First-principles data

Task: estimate the HSE06 result for Ti2HfIr2CoAl2 in P-4m2.
Answer: cell volume per atom 14.7 Å³/atom

Task: estimate the r2SCAN result for Pd substituting for Mo in Mo2Ga2C in P63/mmc (1 in 16).
Answer: substitution energy E_sub 0.55 eV

Q: What does HSE12 give for a (101) slab of CuAlSe2 (copper aluminum selenide) in P42/m (4.2 Å film)?
A: The conduction band minimum below the vacuum level is 3.17 eV.

Experimentally, undoped MoO3 (α, orthorhombic, Pnma) has an optical gap of 3.1 eV (powder, 298 K, approximate, UV-Vis diffuse reflectance).
Q: What does HSE06 give for Bi_Mo in molybdic anhydride-II in P21/m (1 in 8)?
A: The computed max. energy gap near E_F is 2.646 eV, the computed electronic gap between occupied and empty levels is 2.646 eV, the net spin magnetic moment per cell is 1 μB and the highest spin magnetic moment among all atomic sites is 0.909 μB.